Calculated properties

- monoclinic ordered SnSe1.25S0.75 in No. 8, uniaxial strain ε = -1% along [100]: PBE unit-cell parameter a 13.15 Å, unit-cell edge length b 7.627 Å, lattice parameter c 7.789 Å, density ρ 5.021 g/cm³, average nearest-neighbor distance 2.662 Å, minimum first-shell distance around Sn 2.606 Å
- W3MoO12 in Amm2, +1.2% uniaxial strain along [010]: PBE (remark: doubtful) average electron effective mass 0.24 m₀
- ordered W0.25Mo0.75O3, two-dimensional crystal: r2SCAN (remark: doubtful) ionization energy 8.3 eV
- monoclinic ordered Zr0.8Ti0.2N in No. 12, biaxially strained by +3% in the (001) plane: rVV10 computed E_gap 0.0 eV